According to r²SCAN, the lanthanum platinum boride LaPt$_{3}$B (Imma) has a ρλ figure of merit along the worst transport axis of 30.3 ×10⁻¹⁶ Ω m².

According to r2SCAN+rVV10, Ca3Rh (Cmcm) has an average volume of calcium atoms by Bader partitioning of 20.9 Å³ and an average volume of rhodium atoms by Bader partitioning of 55.5 Å³.